According to PBEsol ΔSCF on HSE06 geometries, an O atom (bonded to 2 Si at 1.60 to 1.64 Å with an angle of 133°; 5.9 Å from the defect's centre; 2.5 Å into the amorphous SiO2 from the interface) at an O vacancy (charge 0; 3.4 Å into the amorphous SiO2 from the interface) in a stack of monoclinic HfO2(001) on amorphous SiO2 (remark: atoms' shifts narrowly missed their lab check; one small model of the interface; includes this model's interface dipole) has an O 1s BE shift vs. the mean BE inside defect-free m-HfO$_2$ of 1.40 eV, an initial-state term of ΔE$_B$(O 1s) relative to the mean E$_B$ inside defect-free monoclinic HfO$_2$ of -0.13 eV and an O 1s ΔBE, final-state part (ref. mean line inside defect-free m-HfO$_2$) of 1.53 eV.
According to r2SCAN on r2SCAN+rVV10 geometries, an N atom (in C8H19N2OW; bonded to C and W, and to Hf of the surface) of the adsorbed product of the step O-W(NtBu)2(NMe2)* + H2O → O-W(NtBu)2(OH)* + HNMe2 (earlier: W(NtBu)2(NMe2)2 binds at O-H and loses NMe2 as HNMe2) on hydroxylated monoclinic HfO$_2$($\bar{1}$11) surface (2.3 terminal OH/nm², 2.3 bridging OH/nm²) (adsorbed at a surface density of 0.76 × 10¹⁴ per cm²) (remark: the product may have lower forms) has a Bader atomic charge q(N) in the electronic ground state of -1.29 e, a q$_{Bader}$(N) with the core hole (hole charge included) of -1.18 e and a Bader electrons gained by the adsorbate upon core-hole creation (overestimates the charge transfer) of 0.30.